We ran PBEsol on trigonal BaMg5P4 (No. 164) (+2.25% uniaxial strain along [1-100], other dimensions held) and found that its elastic strain energy is 3.352 meV atom⁻¹ and its σ (uniaxial, tension positive) is 2.144 GPa.
When monoclinic Ag10InSn (No. 12) (-1.5% biaxial strain in the (001) plane) is calculated with r2SCAN (remark: doubtful), the elastic strain energy is 1.466 meV atom⁻¹.
When tetragonal CdZnGeSe4 (No. 82) (+1.2% uniaxial strain along [100]) is calculated with PET-MAD-S 1.6+D3(BJ) (machine-learned potential), the elastic strain energy is 0.449 meV atom⁻¹ and the σ (uniaxial, tension positive) is 0.432 GPa.
We ran r2SCAN on monoclinic NaSr2AcTe2Se2 (No. 10) (+1% uniaxial strain along [010]) and found that its elastic strain energy is 0.633 meV atom⁻¹ and its σ (uniaxial, tension positive) is 0.599 GPa.